Calculations on the gas-phase ligand exchange PtH(CH3)(CO)2 + BH3 → PtH2(CO)2 + BH2CH3 with ωB97M-V//ωB97X-D3(BJ) (remark: not checked against measurements) yield an enthalpy of reaction at 298 K of -67.0 kJ/mol, a reaction Gibbs energy Δ$_{r}$G at 100 °C and 1 bar of -73.6 kJ/mol, a reaction Gibbs energy Δ$_{r}$G at 200 °C and 1 bar of -75.8 kJ/mol, a reaction Gibbs energy Δ$_{r}$G at 300 °C and 1 bar of -78.0 kJ/mol and a reaction Gibbs energy Δ$_{r}$G at 400 °C and 1 bar of -80.4 kJ/mol.
Calculations on Ru(CH$_{2}$CHCHCH$_{2}$)(CO)$_{2}$ + HBr → RuH(CH$_{2}$CHCHCH$_{2}$)Br(CO)$_{2}$ (gas phase, oxidative addition) with r2SCAN-D4//ωB97X-D3(BJ) (remark: the same calculation in ωB97M-V missed its lab check on transition metals' reaction enthalpies; a species has a lower, rearranged form) yield an enthalpy of reaction at 298 K of -119.6 kJ/mol.
Calculations on the gas-phase oxidative addition MoI4 + N2H4 → Mo(NH2)2I4 with PW6B95-D3(BJ)//ωB97X-D3(BJ) (remark: the same calculation in ωB97M-V missed its lab check on transition metals' reaction enthalpies) yield an enthalpy of reaction at 298 K of -51.0 kJ/mol.
With PBE0-D3(BJ)//ωB97X-D3(BJ), we obtain for the gas-phase protolysis Pt(CH3)2(cod) + HN(CH3)2 → Pt(N(CH3)2)(CH3)(cod) + CH4 (cod: 1,5-cyclooctadiene) (remark: the same calculation in ωB97M-V missed its lab check on transition metals' reaction enthalpies) an enthalpy of reaction at 298 K of -3.3 kJ/mol.
Calculations on H$_{2}$O oxidative addition at Ir(Me-amd)(CO) forming IrH(Me-amd)(OH)(CO) in the gas phase (Me-amd: N,N'-dimethylacetamidinate) with ωB97M-V//ωB97X-D3(BJ) (remark: this method missed its lab check on transition metals' reaction enthalpies) yield an enthalpy of reaction at 298 K of -118.5 kJ/mol, a reaction Gibbs energy Δ$_{r}$G at 100 °C and 1 bar of -58.0 kJ/mol, a reaction Gibbs energy Δ$_{r}$G at 200 °C and 1 bar of -42.0 kJ/mol, a reaction Gibbs energy Δ$_{r}$G at 300 °C and 1 bar of -26.1 kJ/mol and a reaction Gibbs energy Δ$_{r}$G at 400 °C and 1 bar of -10.6 kJ/mol.
With CCSD(T)//ωB97X-D3(BJ), we obtain for Ti(NH$_{2}$)$_{3}$Br + NH$_{3}$ → Ti(NH$_{2}$)$_{4}$ + HBr (gas-phase protonolysis) (remark: the same calculation in ωB97M-V missed its lab check on transition metals' reaction enthalpies) an enthalpy of reaction at 298 K of 103.7 kJ/mol.
Calculations on the gas-phase abstraction Hf(N(CH3)2)4 + OH → Hf(CH3NCH2)(N(CH3)2)3 + H2O with r2SCAN-D4//ωB97X-D3(BJ) (remark: the same calculation in ωB97M-V missed its lab check on transition metals' reaction enthalpies) yield an enthalpy of reaction at 298 K of -123.6 kJ/mol.
Calculations on the gas-phase abstraction reaction Al(CH$_{3}$CH(CH$_{3}$)O)(CH$_{3}$)$_{2}$ + F → Al(CH$_{3}$C(CH$_{3}$)O)(CH$_{3}$)$_{2}$ + HF with CCSD(T)//ωB97X-D3(BJ) yield an enthalpy of reaction at 298 K of -175.7 kJ/mol.
With ωB97M-V//ωB97X-D3(BJ), we obtain for the gas-phase oxidative addition NbCp(CO)3 + SiH2Cl2 → NbH(SiHCl2)Cp(CO)3 (remark: this method missed its lab check on transition metals' reaction enthalpies) an enthalpy of reaction at 298 K of -143.1 kJ/mol, a reaction Gibbs energy Δ$_{r}$G at 100 °C and 1 bar of -76.4 kJ/mol, a reaction Gibbs energy Δ$_{r}$G at 200 °C and 1 bar of -57.9 kJ/mol, a reaction Gibbs energy Δ$_{r}$G at 300 °C and 1 bar of -39.6 kJ/mol and a reaction Gibbs energy Δ$_{r}$G at 400 °C and 1 bar of -21.4 kJ/mol.
Calculations on the gas-phase oxidative addition Rh(CH2CHCH2)(CO) + GeH4 → RhH(CH2CHCH2)(GeH3)(CO) with ωB97M-V//ωB97X-D3(BJ) (remark: this method missed its lab check on transition metals' reaction enthalpies; the bond is only partly broken in the product) yield an enthalpy of reaction at 298 K of -122.0 kJ/mol, a reaction Gibbs energy Δ$_{r}$G at 100 °C and 1 bar of -67.3 kJ/mol, a reaction Gibbs energy Δ$_{r}$G at 200 °C and 1 bar of -52.3 kJ/mol, a reaction Gibbs energy Δ$_{r}$G at 300 °C and 1 bar of -37.4 kJ/mol and a reaction Gibbs energy Δ$_{r}$G at 400 °C and 1 bar of -22.6 kJ/mol.
With PW6B95-D3(BJ)//ωB97X-D3(BJ), we obtain for the gas-phase abstraction Cu(hfac)(vtms) + CH3 → Cu(Si(CH2)(CH3)2(CHCH2))(hfac) + CH4 (hfac: hexafluoroacetylacetonate, vtms: vinyltrimethylsilane, SiC5H12) (remark: the same calculation in ωB97M-V missed its lab check on transition metals' reaction enthalpies) an enthalpy of reaction at 298 K of -23.3 kJ/mol.
With ωB97M-V//ωB97X-D3(BJ), we obtain for the gas-phase ligand-exchange reaction Nb(CH$_{3}$O)$_{5}$ + SiH$_{3}$N(CH$_{3}$)$_{2}$ → Nb(N(CH$_{3}$)$_{2}$)(CH$_{3}$O)$_{4}$ + SiH$_{3}$OCH$_{3}$ (remark: not checked against measurements) an enthalpy of reaction at 298 K of 6.3 kJ/mol, a reaction Gibbs energy Δ$_{r}$G at 100 °C and 1 bar of 9.6 kJ/mol, a reaction Gibbs energy Δ$_{r}$G at 200 °C and 1 bar of 10.7 kJ/mol, a reaction Gibbs energy Δ$_{r}$G at 300 °C and 1 bar of 11.9 kJ/mol and a reaction Gibbs energy Δ$_{r}$G at 400 °C and 1 bar of 13.0 kJ/mol.
Calculations on the gas-phase ligand exchange Sc(Me-amd)Cp2 + AlCl3 → Sc(Me-amd)CpCl + AlCpCl2 (Me-amd: N,N'-dimethylacetamidinate) with PBE0-D3(BJ)//ωB97X-D3(BJ) (remark: not checked against measurements) yield an enthalpy of reaction at 298 K of 14.2 kJ/mol.
Calculations on the gas-phase oxidative addition IrCp + HCl → IrHCpCl with CCSD(T)//ωB97X-D3(BJ) (remark: the same calculation in ωB97M-V missed its lab check on transition metals' reaction enthalpies; strong spin-orbit coupling is left out) yield an enthalpy of reaction at 298 K of -356.6 kJ/mol.
Calculations on the gas-phase abstraction Ni(tmeda)Cl$_{2}$ + NH$_{2}$ → Ni(CH$_{3}$N(CH$_{3}$)CH$_{2}$CHN(CH$_{3}$)CH$_{3}$)Cl$_{2}$ + NH$_{3}$ (tmeda: tetramethylethylenediamine) with PBE0-D3(BJ)//ωB97X-D3(BJ) (remark: the same calculation in ωB97M-V missed its lab check on transition metals' reaction enthalpies; spin-contaminated) yield an enthalpy of reaction at 298 K of -86.1 kJ/mol.
Calculations on SiH(OCH$_{3}$)$_{3}$ + H$_{2}$ → SiH$_{2}$(OCH$_{3}$)$_{2}$ + CH$_{3}$OH (gas-phase protonolysis) with r2SCAN-D4//ωB97X-D3(BJ) yield an enthalpy of reaction at 298 K of 116.9 kJ/mol.
With PW6B95-D3(BJ)//ωB97X-D3(BJ), we obtain for GeH$_{4}$ + (CH$_{3}$)$_{3}$CNH$_{2}$ → GeH$_{3}$NHC(CH$_{3}$)$_{3}$ + H$_{2}$ (gas-phase protonolysis) an enthalpy of reaction at 298 K of 13.7 kJ/mol.
Calculations on NiCl$_{2}$ + N$_{2}$H$_{4}$ → Ni(NH$_{2}$)$_{2}$Cl$_{2}$ (gas phase, oxidative addition) with PW6B95-D3(BJ)//ωB97X-D3(BJ) (ωB97X-V for some structures) (remark: the same calculation in ωB97M-V missed its lab check on transition metals' reaction enthalpies; spin-contaminated; a species has a lower, rearranged form; the path may end in a higher isomer of the product) yield an enthalpy of reaction at 298 K of 39.6 kJ/mol.
With r2SCAN-D4//ωB97X-D3(BJ), we obtain for the gas-phase insertion reaction of SiCl$_{2}$ with CrO$_{2}$Cl$_{2}$ giving CrO$_{2}$(SiCl$_{3}$)Cl (remark: the same calculation in ωB97M-V missed its lab check on transition metals' reaction enthalpies; a species has a lower, rearranged form) an enthalpy of reaction at 298 K of -172.3 kJ/mol.
Calculations on the isolated-molecule (gas-phase) reaction Sc(N(CH$_{3}$)$_{2}$)3 + CH$_{3}$OH → Sc(N(CH$_{3}$)$_{2}$)2(CH$_{3}$O) + HN(CH$_{3}$)$_{2}$ with ωB97M-V//ωB97X-D3(BJ) (remark: this method missed its lab check on transition metals' reaction enthalpies) yield an enthalpy of reaction at 298 K of -81.7 kJ/mol, a reaction Gibbs energy Δ$_{r}$G at 100 °C and 1 bar of -90.2 kJ/mol, a reaction Gibbs energy Δ$_{r}$G at 200 °C and 1 bar of -92.1 kJ/mol, a reaction Gibbs energy Δ$_{r}$G at 300 °C and 1 bar of -93.9 kJ/mol and a reaction Gibbs energy Δ$_{r}$G at 400 °C and 1 bar of -95.6 kJ/mol.
With ωB97M-V//ωB97X-D3(BJ), we obtain for the gas-phase ligand exchange AlH(CH3)Cl + AlH3 → AlH2Cl + AlH2(CH3) (remark: not checked against measurements) an enthalpy of reaction at 298 K of 5.2 kJ/mol, a reaction Gibbs energy Δ$_{r}$G at 100 °C and 1 bar of 2.2 kJ/mol, a reaction Gibbs energy Δ$_{r}$G at 200 °C and 1 bar of 1.3 kJ/mol, a reaction Gibbs energy Δ$_{r}$G at 300 °C and 1 bar of 0.5 kJ/mol and a reaction Gibbs energy Δ$_{r}$G at 400 °C and 1 bar of -0.4 kJ/mol.
Calculations on the gas-phase ligand exchange Ta(CH3)2I3 + Al(CH3)3 → Ta(CH3)3I2 + Al(CH3)2I with PW6B95-D3(BJ)//ωB97X-D3(BJ) (remark: not checked against measurements) yield an enthalpy of reaction at 298 K of -13.3 kJ/mol.